First-principles data

1. Pt2AuTe3 in P-3m1, No. 164: r²SCAN shortest Pt–Te distance 2.61 Å, shortest Pt–Au distance 2.85 Å
2. BaNbV2O8 in C2/m: r²SCAN+U average atomic basin volume of barium from Bader analysis 25.9 Å3, average atomic basin volume of niobium from Bader analysis 9.3 Å3, average atomic basin volume of vanadium from Bader analysis 8.0 Å3, average atomic basin volume of oxygen from Bader analysis 17.2 Å3
3. Tl3PaTe4 in Cmmm, No. 65: r²SCAN+rVV10 shortest Pa–Te distance 2.93 Å, shortest Tl–Te distance 3.31 Å
4. Rb3CeU2O9 in P3m1, No. 156: r²SCAN+U volume per atom 16.5 Å3/atom
5. PtCu2Au in P4/mmm, No. 123: r²SCAN density of states at the Fermi level 0.27 per eV per atom
6. K3AuSe2 in R-3c, No. 167: r²SCAN+rVV10 Vzz at the K nucleus 1.33 ×10²¹ V/m², (Vxx − Vyy)/Vzz at the K site 0.35, K NQCC (absolute value) 1.93 MHz, highest NQR transition frequency for K 0.987 MHz, Vzz at the Se nucleus 23.3 ×10²¹ V/m², (Vxx − Vyy)/Vzz at the Se site 0.00
7. Ba2Ag3InSn4 in P-4m2, No. 115: r²SCAN Re εr at 633 nm wavelength 2.6, Im(ε) at 633 nm 17
8. NaMn(SO4)2 in C2/m, No. 12: r²SCAN+U Weiss temperature -11 K
9. Na2Ca2OsO6 in C2/m, No. 12: r²SCAN absolute local spin moment on Os including SOC 0.85 Bohr magnetons
10. Mg3Rh2Ga3 in Cmcm, No. 63: r²SCAN spectral width of the hyperbolic regime 0.00 eV, avg. Im ε_inter for λ from 800 to 2500 nm 46
11. SrMoF5 in C2/c: r²SCAN+U electron effective mass me* at 11° from the (001) normal 0.96 m0, electron effective mass me* along the b direction 25 m0, effective mass of electrons at an angle of 11° to the crystallographic a axis 36 m0
12. Zr5MnFe4 in P4/mmm, No. 123: r²SCAN average Zr Bader charge 1.16 e, average Mn Bader charge -0.81 e, average Fe Bader charge -1.25 e
13. ordered Rb0.5K1.5CrO4 in P-3m1, No. 164: r²SCAN energy above the convex hull 56 meV atom⁻¹, cohesive energy 4.45 eV per atom, ρ_calc 2.77 g/cm^3
14. Th6Mn23 in Fm-3m, No. 225: r²SCAN average Th Bader charge 0.96 e, average Mn Bader charge -0.25 e
15. Ca2MnNbO6 in P21/c: r²SCAN+U volume per atom 11.7 Å3/atom
16. BaYbCu2P2 in P-3m1, No. 164: r²SCAN volume per atom 20.2 Å3/atom
17. Rb2Na2BaSb2 in R-3m: r²SCAN+rVV10 Vzz at the Rb nucleus -1.45 ×10²¹ V/m², (Vxx − Vyy)/Vzz at the Rb site 0.00, Rb NQCC (absolute value) 4.67 MHz, highest NQR transition frequency for Rb 2.34 MHz, Vzz at the Na nucleus 0.96 ×10²¹ V/m², (Vxx − Vyy)/Vzz at the Na site 0.00
18. Sm5Nb2O12 in C2/m, No. 12: r²SCAN electron effective mass me* along the b direction 2.7 m0, me*[001] 4.4 m0
19. Rb2S in Pnma, No. 62: r²SCAN+rVV10 b-axis hole effective mass 1.5 m0, mh* (∥ c) 4.2 m0, hole effective mass along the a axis 5.9 m0
20. La4PdSn8 in Pmm2, No. 25: r²SCAN number of 5d electrons per lanthanum atom in filled states 2.2, normalized first moment of the occupied La 5d projected density of states about EF -1.90 eV, number of 4f electrons per lanthanum atom in filled states 0.1, normalized first moment of the occupied La 4f projected density of states about EF -1.30 eV, number of 4d electrons per palladium atom in filled states 9.3, normalized first moment of the occupied Pd 4d projected density of states about EF -3.51 eV
21. ScIn2Sn in P4/mmm, No. 123: r²SCAN number of 3d electrons per scandium atom in filled states 2.0, normalized first moment of the occupied Sc 3d projected density of states about EF -1.96 eV, number of 5s electrons per indium atom in filled states 1.2, normalized first moment of the occupied In 5s projected density of states about EF -5.60 eV, number of 5p electrons per indium atom in filled states 2.1, normalized first moment of the occupied In 5p projected density of states about EF -3.76 eV
22. Ba6MgIn2 in C2/m, No. 12: r²SCAN E_f -0.29 eV per atom
23. TiCuAl2 in P4/mmm: r²SCAN shear modulus 83.2 GPa, Young's modulus of elasticity 205 GPa, Poisson's ratio 0.23, ρ_calc 4.75 g/cm^3, K 127 GPa, universal anisotropy index (5G_V/GR + KV/KR − 6) 0.36
24. CrCo2Ir in Cmcm, No. 63: r²SCAN B0 191 GPa